Simulation summary

formula  space group  system  functional  remark  substitution energy [eV]
Ca2La2Ir  P2/m  Ag substituting for Ir, 1 in 6  DFT-PBEsol  -  1.84
La4NiGa3  Pmm2  Y substituting for La (9-fold site), 1 of 16 replaced  DFT (r2SCAN)  -  -0.14
Y2Pd6B  Fm-3m  Zn substituting for Pd, 1 of 24 replaced  hybrid DFT (HSE06)  doubtful: it includes the strain energy of another functional's geometry  1.60
Sr3Nb4O12  Im-3  Hf substituting for Nb, 1 of 8 replaced  DFT-PBEsol  -  -2.00
weissbergite (TlSbS2)  P-1  P substituting for S (site 4 of 4), 1 in 16  DFT (r2SCAN)  doubtful: it includes the strain energy of another functional's geometry  2.24
FeAl6Si2  P-62m  Ge substituting for Si, 1 of 6 replaced  PET-OMAD-S (machine-learned potential)  -  0.03
Bi3Te2S  P-3m1  Co substituting for Bi (next to 6 Te), 1 in 18  r2SCAN+rVV10  doubtful  1.53
InGa5As3Sb3  P1  Hg substituting for Ga (site 4 of 5), 1 of 20 replaced  AM05  doubtful: it includes the strain energy of another functional's geometry  0.92
BaCaCu2Si2  P-3m1  Al substituting for Si, 1 in 8  MS-B86bl  doubtful: it includes the strain energy of another functional's geometry  0.62
AsS  P2_12_12_1  Cl substituting for S (site 1 of 2), 1 of 16 replaced  HSE06+D3(BJ)  -  0.15
V2Ru3  I4/mmm  Zr substituting for vanadium, 1 of 10 replaced  DFT (LDA)  doubtful: it includes the strain energy of another functional's geometry  0.15
MgSnF6  R-3  Sb substituting for Sn, 1 of 4 replaced  PET-OMat-S+D3(BJ) (machine-learned potential)  -  1.76
Ti2Rh  I4/mmm  Mg substituting for Rh, 1 of 9 replaced  r2SCAN+SOC  -  2.74
CaMgSn  P4/nmm  Bi substituting for Sn, 1 of 8 replaced  hybrid DFT (HSE06)  doubtful: it includes the strain energy of another functional's geometry  -0.03
PdAgF6  P-1  Cl substituting for F (site 1 of 6), 1 in 36  DFT-PBEsol  -  1.05
Zr6RuTe2  P31m  S substituting for Te, 1 of 6 replaced  rev-vdW-DF2  doubtful: it includes the strain energy of another functional's geometry  -0.88
Y8C3NSe4  R-3m  Cl substituting for Se (site 1 of 2), 1 of 8 replaced  hybrid DFT (HSE06)  -  0.35
MoAl5  C2/c  Sb substituting for Mo, 1 of 6 replaced  r2SCAN+SOC  doubtful: it includes the strain energy of another functional's geometry  4.72
wolframite-type GaTaO4  -  Na substituting for Ta, 1 of 8 replaced  DFT (LDA)  doubtful: it includes the strain energy of another functional's geometry  13.49
CaAuAl4Ge2  R-3m  In substituting for Al (next to 1 Au and 3 Ge), 1 in 16  MS0  doubtful: it includes the strain energy of another functional's geometry  0.41
Cs2LiAlCl6  Fm-3m  Pb substituting for Al, 1 in 4  mBEEF  doubtful: it includes the strain energy of another functional's geometry  2.95
HfTi3Ge2Si6  C2  As substituting for Ge (10-fold site), 1 of 6 replaced  DFT (r2SCAN)  -  -0.42
Tl3Cu3Ta2S8  P1  Se substituting for S (site 1 of 4), 1 of 16 replaced  SCAN+rVV10  doubtful: it includes the strain energy of another functional's geometry  0.39
Y3Pt2Ni  P2_1/m  Sr substituting for Y (next to 1 Ni and 6 Pt), 1 of 12 replaced  DFT (r2SCAN)  -  1.28
MgZn3Ga2  Immm  Ca substituting for Mg, 1 of 6 replaced  DFT (r2SCAN)  -  -1.08
ScSb3S6  P2_1/m  Cl substituting for S (site 4 of 6), 1 of 24 replaced  optB88-vdW  doubtful: it includes the strain energy of another functional's geometry  -0.17
Rh3Pt  Pm-3m  Au substituting for Rh, 1 of 24 replaced  MACE-MPA-0 (machine-learned potential)  -  0.67
In7Sn3  P63mc  Pb substituting for In (6-fold site), 1 in 28  PET-OMat-S (machine-learned potential)  -  0.10
beta-GaTe  -  Zn substituting for Te, 1 of 16 replaced  r2SCAN+D3(BJ)  -  2.66
GdNiAl4Ge2  R-3m  Sn substituting for Ge, 1 of 8 replaced  DFT (r2SCAN)  -  0.87
HfO2  P42/nmc  Te substituting for Hf, 1 in 16  vdW-DF3-opt1  -  8.78
MnFeGa12  Amm2  Zn substituting for Ga (next to 1 Fe and 10 Ga), 1 of 24 replaced  hybrid DFT (HSE06)  doubtful: it includes the strain energy of another functional's geometry  -0.34